Simulation summary

Compound	Symmetry	Theory	V/N [Å^3/atom]
AgBiF$_4$	P4/mmm	r2SCAN meta-GGA	15.2